DFT results

According to r2SCAN, ZnBe(CN2)2 (I-42d, tetragonal) has a shear modulus of 29 GPa and a Young's modulus of 79 GPa.